Calculated properties

- Ga3HfCl7 in Cm: r2SCAN+rVV10 effective mass of electrons along the crystallographic b axis 1.1 m_e, conduction-band effective mass at 9° from the a axis 4.3 m_e, electron effective mass me* at 9° from the (001) normal 6.0 m_e
- C6H9ClN2O6P2 in P-1: r2SCAN+rVV10 electron effective mass along a 3.6 m_e
- NaAlPo2 in I4/mcm: r2SCAN+rVV10 me* (∥ ab) 0.29 m_e, electron effective mass me* along the c direction 0.25 m_e
- Ho2SiO4S in Pbcm: DFT-r2SCAN effective mass of electrons along the crystallographic b axis 0.31 m_e, electron effective mass along a 0.93 m_e, electron effective mass me* along the c direction 1.3 m_e
- Ca2MoO4F in C2/m: r2SCAN+U effective mass of electrons along the crystallographic b axis 40 m_e
- Ga2TeS4 in I4/m: r2SCAN+rVV10 me* (∥ ab) 0.37 m_e, electron effective mass me* along the c direction 0.59 m_e
- InPS4 in I-4: DFT-r2SCAN me* (∥ ab) 0.56 m_e, electron effective mass me* along the c direction 0.65 m_e
- MgGa2I8 in C2/m: r2SCAN+rVV10 electron effective mass along a 0.38 m_e, effective mass of electrons along the crystallographic b axis 0.51 m_e, electron effective mass me* along the c direction 2.2 m_e
- LiNbO3-type nickel titanate: r2SCAN+U me* (∥ ab) 2.6 m_e, electron effective mass me* along the c direction 9.7 m_e
- Ag5In2F12 in C2/m: DFT-r2SCAN effective mass of electrons along the crystallographic b axis 12 m_e, electron effective mass me* at 23° from the (001) normal 13 m_e
- Ca6Cu3N5 in P4_2mc: DFT-r2SCAN me* (∥ ab) 0.89 m_e, electron effective mass me* along the c direction 0.49 m_e
- K2Cd2IrO6 in C2/m: DFT-r2SCAN electron effective mass along a 0.66 m_e, effective mass of electrons along the crystallographic b axis 1.9 m_e